DFT results

With RPBE, we obtain for interfacial Cr in the Rh(111)/SiO2(0001) coincidence interface (crystalline SiO2, α-quartz structure, O-terminated) (one solute atom per 0.81 nm², matched at 13:4 surface cells, rotated by 13.9°, SiO2 strained by -1.5% and -1.5%) (remark: not checked against measurements; an idealized interface, with no sites tried inside the SiO2) an E_seg,min (from a bulk Rh substitutional site, negative if bound) of -1.88 eV.
With GGA-PBEsol, we obtain for Mo at the coincidence interface of Rh(111) with N-terminated TiN(111) (one solute atom per 1.00 nm², matched at 16:13 surface cells, rotated by 13.9°, TiN strained by -0.4% and -0.4%) (remark: not checked against measurements; an idealized interface, with no sites tried inside the TiN) an E_seg,min (from a bulk Rh substitutional site, negative if bound) of -0.73 eV.
With r²SCAN, we obtain for manganese at the coincidence-lattice interface of rhodium (111) with the nitrogen-terminated (0001) face of WC-type TaN (substituting for Rh 0.8 Å from the interface plane, one solute atom per 1.00 nm², matched at 16:13 surface cells, rotated by 13.9°, TaN strained by 1.5% and 1.5%) (remark: not checked against measurements; an idealized interface, with no sites tried inside the TaN) an E_seg vs. substitutional solute in bulk Rh (E_seg < 0: segregation favored) of -0.56 eV.
Calculations on Ru solute at the Σ9(114)[1-10] STGB in fcc Rh (one solute atom per 1.23 nm²) with GGA-PBEsol (remark: the same calculation in r2SCAN missed its lab check) yield an E_seg,min (from a bulk Rh substitutional site, negative if bound) of -0.06 eV.